Computed values

r2SCAN+rVV10//rev-vdW-DF2 gives PdP3 in Im-3 (remark: not checked against measurements; counts from a falsely ferromagnetic state of an element) a harmonic enthalpy of formation at 298 K (from solid Pd and black phosphorus) of -0.293 eV/atom.

RPBE//rev-vdW-DF2 predicts that V₈O in P4₂/mnm (remark: not checked against measurements; open d shells are described poorly without a U) has a harmonic enthalpy of formation at 298 K (from solid V and O2 gas at 1 bar) of -0.436 eV/atom.

optB88-vdW//rev-vdW-DF2 predicts that MoBr₃ in P6₃/mcm (remark: not checked against measurements; has imaginary modes; open d shells are described poorly without a U) has a harmonic enthalpy of formation at 298 K (from solid Mo and Br2 gas at 1 bar) of -0.847 eV/atom.

RPBE//rev-vdW-DF2 gives D022 VAl₃ a harmonic enthalpy of formation at 298 K of -0.279 eV/atom.

rev-vdW-DF2 gives MoF₃ in R3̄c (remark: not checked against measurements; has imaginary modes; open d shells are described poorly without a U) a harmonic enthalpy of formation at 298 K (from solid Mo and F2 gas at 1 bar) of -2.263 eV/atom.

r2SCAN+rVV10//rev-vdW-DF2 gives Zr₃Al₂ in P4₂/mnm a harmonic enthalpy of formation at 298 K of -0.450 eV/atom.

optB88-vdW//rev-vdW-DF2 gives NiSi₂ in Fm3̄m a harmonic enthalpy of formation at 298 K of -0.245 eV/atom.